First-principles data

* SbTe (P-3m1, No. 164), Li incorporated on the Sb sublattice (Li_Sb) (site 2 of 3), 1 in 24: r2SCAN+D3(BJ) theoretical gap between filled and empty levels 0.000 eV
* Ti2Co (I4/mcm, No. 140), neutral Co vacancy (V_Co), 24-atom cell, Co-rich: hybrid DFT (HSE06) (remark: doubtful: it includes the strain energy of another functional's geometry) formation energy 2.04 eV
* LaPtGe3 (P2/m), (100) surface, 8.5 Å film: HISS work function 4.30 eV
* Ti3Ru2Sn3 (P-62m, No. 189), neutral Sn on the Ru site (Sn_Ru), 24-atom cell: AM05 density of states within about 0.4 eV of the Fermi level 0.667 states/eV per atom